Formula	Symmetry	Theory	Bulk modulus [GPa]
MgCd₄Se₅	I-4, No. 82	r2SCAN+rVV10	53